Computed values

Formula; System; Functional; Remark; Result
a-HfO2 with 6.7 F/nm²; "reaction Ru(tmm)(CO)3 → Ru(tmm)(CO)2* + CO (Ru(tmm)(CO)3 = tricarbonyl(trimethylenemethane)ruthenium) at a full inhibitor layer of butanethiol (bound by BuSH + F* → C4H9S* + HF; 4.2 per nm²), 1.19 nm² periodic slab model"; ωB97M-V//r²SCAN+rVV10; "not checked against measurements; a surface atom is drawn up, over an unknown barrier; one patch of a glass that a learned potential made; the slab has a lower form"; "energy change of reaction from isolated reactants to adsorbed products 2.14 eV; reaction energy from the separated reactants to the separated products 2.16 eV"
bare W(110); "reaction C8H17S* → C8H17* + S* at a full inhibitor layer of 1-octanethiol (bound by OctSH → C8H17S* + ½ H2; 6.1 per nm²), 1.48 nm² cell"; transition-state theory on rev-vdW-DF2//r²SCAN+rVV10; "r2SCAN+rVV10 missed its lab check on layers' densities and losses; the product can fall back, so it assumes a further step that takes 1 s; the products may lie far above their lowest places; with estimated vibrations"; "log10 of the site-normalised net rate (s⁻¹) at 150 °C, parallel reactions not considered -2.5; log10 of the site-normalised net rate (s⁻¹) at 250 °C, parallel reactions not considered -2.1; log10 of the site-normalised net rate (s⁻¹) at 350 °C, parallel reactions not considered -1.8; log10 of the site-normalised net rate (s⁻¹) at 450 °C, parallel reactions not considered -1.6"
a-SiO2 with a surface OH coverage of 4.1 per nm²; "dicarbonyl(cyclopentadienyl)(ethyl)ruthenium adsorbed on a full inhibitor layer of bis(dimethylamino)dimethylsilane (bound by SiMe2(NMe2)2 + H* → SiC4H12N* + C2H7N; 2.1 per nm²), less one molecule per cell,, 1.45 nm² periodic slab model"; r²SCAN+rVV10; "one patch of a glass that a learned potential made; the reference layer relaxed to a lower form; the slab has a lower form"; "shortest H–Si distance between the molecule and the surface (H in the molecule, Si in the surface) 2.94 Å; precursor Ru height above the top non-hydrogen atom of the undisturbed layer 0.4 Å; sum of the Bader net atomic charges over the adsorbed molecule 0.00 e"
clean TiN (100) facet; "reaction [C4H7O2]* + Mo(CO)6 → [C4H7O2]Mo(CO)5* + CO at a full inhibitor layer of butanoic acid (bound by nPrCOOH → C4H7O2* + ½ H2; 5.6 per nm²), less one molecule per cell,, 1.78 nm² periodic slab model"; optB88-vdW//r²SCAN+rVV10; "not checked against measurements; other bonds change too"; energy change of reaction from isolated reactants to adsorbed products 0.86 eV